Computed values

Crystal, Symmetry, Method, Result
BaNi4Sb12, "Im-3, #204", DFT-r2SCAN, mean atomic volume 23.8 A^3/atom
Ca5In2P6, Pbam, DFT-r2SCAN, Vzz at the In nucleus 11.5 ×10²¹ V/m²; EFG asymmetry parameter η at the In site 0.17; In quadrupolar coupling magnitude 215 MHz; highest zero-field quadrupole resonance frequency of the In nuclei 35.7 MHz